Computed values

When a Ge dangling bond (backed by three Ge) with added F near the interface of GeO2 on Ge(001) (model 2) (2.3 Å from interface 1 on the Ge side) is calculated with DFT-r2SCAN (remark: one site in one model; shallow levels aren't counted; a lower structure may be missing), the stable charge across the gap of Ge is 0.00 e.
When an O vacancy near the interface of HfO2 on Ge(001) (1.1 Å into the amorphous HfO2 from interface 2, the lower (001) face of Ge against HfO2, at a site bonded to 1 Ge + 1 Hf) is calculated with DFT-r2SCAN (remark: one site in one model; shallow levels aren't counted; includes a wider rearrangement of the stack; a nearby site is lower; a lower state of another sort isn't counted), the stable charge across the gap of Ge is 0.00 e.